First-principles data

We ran r²SCAN on BiCuO2 (bismuth copper oxide) (P21/m, monoclinic) and found that its bulk elastic modulus is 49 GPa.
When the Pb-Sn compound PbSn (Immm, orthorhombic) is calculated with r2SCAN+rVV10, the bulk elastic modulus is 50 GPa.
We ran r2SCAN+rVV10 on Rb2TlP7 (rubidium thallium phosphide) (Cc, monoclinic) and found that its bulk elastic modulus is 14 GPa.
When Cs2DyAg3Te4 (cesium dysprosium silver telluride) (Pnma, orthorhombic) is calculated with r2SCAN+rVV10, the bulk elastic modulus is 31 GPa.
When the W-Re compound WRe3 (P63/mmc, hexagonal) is calculated with r²SCAN, the bulk elastic modulus is 363 GPa.
When Ta7W2ReSb2 (tantalum tungsten rhenium antimonide) (P-4m2, tetragonal) is calculated with r2SCAN+rVV10, the bulk elastic modulus is 231 GPa.
When MnTiSe2 (manganese titanium selenide) (P-6m2, hexagonal) is calculated with r²SCAN, the bulk elastic modulus is 75 GPa.
When the Nb-Mo-Ru-Ga compound Nb3Mo2Ru2Ga2 (I4/mmm, tetragonal) is calculated with GGA-PBEsol, the bulk elastic modulus is 222 GPa.
We ran r²SCAN on Cs3Nb2SbO6F6 (P2/c, monoclinic) and found that its bulk elastic modulus is 72 GPa.
When Be5P4F10 (P-4m2, tetragonal) is calculated with r2SCAN+rVV10, the bulk elastic modulus is 52 GPa.
We ran r²SCAN on CoAl5(BO3)6 (P321, trigonal) and found that its bulk elastic modulus is 229 GPa.
We ran r²SCAN on Cu2GaBS4 (Pna21, orthorhombic) and found that its bulk elastic modulus is 100 GPa.
We ran GGA-PBEsol on Sc4TiN5 (I4/m) and found that its bulk elastic modulus is 230 GPa.
We ran r²SCAN on Ta2N (P-31m) and found that its bulk elastic modulus is 302 GPa. Experiment gives Ta2N (phase not stated) a bulk modulus of 360 GPa.
We ran r²SCAN on MgWMo2N6 (magnesium tungsten molybdenum nitride) (R3m, rhombohedral) and found that its bulk elastic modulus is 312 GPa.
When GaGePN4 (R3, rhombohedral) is calculated with r²SCAN, the bulk elastic modulus is 214 GPa.